compound & space group & case & method & remark & result \\
\hline
cubic HfRu$_3$B & Pm$\bar{3}$m & - & PBEsol+DMFT & - & largest lasting magnetic moment of any d shell in the paramagnetic regime 0.092 μB; maximum short-time (τ = 0) d-shell moment 1.487 μB; m*/m$_{band}$ 1.175 \\
SrHfIr2Al & I-4m2 & - & DFT (r2SCAN) & - & formation energy -0.8 eV atom⁻¹ \\
cubic Cs$_2$KIrH$_6$ & Fm$\bar{3}$m & - & r2SCAN+rVV10 & - & formation energy -0.5 eV atom⁻¹ \\
orthorhombic Mg$_3$Zn$_2$Se$_2$Te$_3$ & Imm2 & - & DFT (r2SCAN) & - & lowest optical phonon frequency at Γ (imaginary shown as negative) 38.31 cm^-1 \\
tetragonal AgHg$_2$InTe$_4$ & I$\bar{4}$2m & - & DFT-PBEsol & without LO-TO splitting & ω$_{max}$(Γ) 161 cm^-1 \\
CrTiCoSi & F-43m & on the lattice of CrMnCoSi & DFT-PBEsol & - & mean nearest-neighbour (NN) spacing 2.422 Å; Ti-site bond length averaged over the 8 nearest neighbours 2.422 Å \\
rhombohedral ScInN$_2$ & R3m & (0001) in-plane biaxial strain of -0.5% & DFT-PBEsol & - & lowest optical phonon frequency at Γ (imaginary shown as negative) 104.1 cm^-1; orientation-averaged phonon thermal conductivity at 300 K 60.94 W/m-K; basal-plane (⊥ c) lattice thermal conductivity at T = 300 K 72.95 W/m-K; κ$_L$,c(300 K) 36.92 W/m-K; isotopically pure lattice thermal conductivity κ$_{pure}$ at 300 K, averaged over x, y and z 61.24 W/m-K \\
tetragonal TiTaNiAu & P4mm & - & DFT (r2SCAN) & - & D(E) averaged from about 0.2 eV below to about 0.2 eV above E$_F$ 0.467 states/eV per atom; mean Fermi speed 4.574 10⁵ m/s; ħω_p (directional average) 4.299 eV; unscreened plasma energy in the basal plane 4.733 eV; unscreened plasma frequency along c 3.261 eV; orientationally averaged ρλ figure of merit 13.06 10⁻¹⁶ Ω m² \\
monoclinic SrThBr$_6$ & C2/m & - & HSE06+D3(BJ) & - & calculated band gap E$_g$ 5.0 eV \\
trigonal NaLiZnS$_2$ & P3m1 & - & DFT-PBEsol & - & formation energy -1.1 eV atom⁻¹ \\
tetragonal MoAgNi$_2$ & I$\bar{4}$m2 & - & MACE-MPA-0 (machine-learned potential) & - & lowest optical phonon frequency at Γ (imaginary shown as negative) 107.8 cm^-1 \\
triclinic BaAg$_2$HfSeS$_3$ & P1 & - & DFT (r2SCAN) & - & m$_e$* 0.73 m_0 \\
monoclinic Cs$_2$PuBr$_5$Cl & Cm & - & hybrid DFT (HSE06) & - & calculated band gap E$_g$ 2.4 eV \\
orthorhombic Co$_3$NiCu$_2$In$_2$ & Fmmm & - & DFT-PBEsol & - & net magnetic moment μ 0.4 Bohr magnetons per atom \\
monoclinic B$_3$PAsSb & Cm & - & B3LYP & - & calculated band gap E$_g$ 2.0 eV \\
tetragonal LiYOS & P4/nmm & - & AM05 & - & cell volume per atom 15 Å^3/atom \\
orthorhombic VMoSi$_2$ & Pmm2 & constrained to the TiMoSi$_2$ lattice & hybrid DFT (HSE06) & - & D(E) averaged from about 0.2 eV below to about 0.2 eV above E$_F$ 0.540 states/eV per atom; mean Fermi speed 5.179 10⁵ m/s \\
cubic Mg$_3$HgO$_4$ & P$\bar{4}$3m & - & DFT (r2SCAN) & - & cell volume per atom 13 Å^3/atom \\
cubic HfZrPd$_4$ & F$\bar{4}$3m & - & MACE-MPA-0 (machine-learned potential) & - & cell volume per atom 17 Å^3/atom \\
tetragonal Ta$_7$Mo & P4/mmm & - & DFT (r2SCAN) & - & phonon-limited basal-plane resistivity at 300 K 15.24 μΩ·cm; c-axis electron-phonon resistivity at 300 K 16.01 μΩ·cm; λ$_{ep}$ 0.872; mean free path l$_e$ of conduction electrons at 300 K 3.567 nm \\
rhombohedral NaAg$_2$ScCl$_6$ & R$\bar{3}$ & uniaxial strain ε = +2% along [1$\bar{1}$00] & DD-r2SCANH & - & calculated E$_g$^dir 6.160 eV \\
rhombohedral CaVO$_2$ & R$\bar{3}$m & - & DFT (LDA) & not the ground state & D(E) averaged from about 0.2 eV below to about 0.2 eV above E$_F$ 0.936 states/eV per atom; mean Fermi speed 1.725 10⁵ m/s; spin polarisation near the Fermi level 56.14 %; maximum atom-resolved spin moment 1.311 μB \\
YScO2 & R-3m & - & hybrid DFT (HSE06) & - & cell volume per atom 17 Å^3/atom \\
monoclinic MnFe$_2$S$_4$ & C2/m & - & DFT-PBEsol & doubtful & Fe-site bond length averaged over the 6 nearest neighbours 2.263 Å \\
orthorhombic SnCd$_2$Te$_3$ & Ama2 & - & DFT (LDA) & - & calculated band gap E$_g$ 0.0 eV \\
Ir2SbAsSe2 & P21 & - & hybrid DFT (HSE06) & - & calculated band gap E$_g$ 1.7 eV \\
In4GaSb5 & Imm2 & -2.4% biaxial strain in the (001) plane & DFT (LDA) & - & cell volume per atom 32 Å^3/atom \\
fluorite-type cobalt disilicide & Fm$\bar{3}$m & - & WC & - & D(E) averaged from about 0.4 eV below to about 0.4 eV above E$_F$ 0.325 states/eV per atom \\
orthorhombic HgGe$_2$Sn$_2$Te$_5$ & Imm2 & - & DFT-PBEsol & - & D(E) averaged from about 0.2 eV below to about 0.2 eV above E$_F$ 0.295 states/eV per atom \\
ZrGeO4 & Cmmm & - & DD-PBE0 & - & calculated band gap E$_g$ 3.3 eV \\
trigonal BiGaSO$_6$ & P312 & - & r2SCAN+D3(BJ) & - & low-frequency dielectric constant 35 \\
monoclinic InGaY$_4$N$_6$ & Cm & - & HSEsol+SOC & - & calculated band gap E$_g$ 2.0 eV \\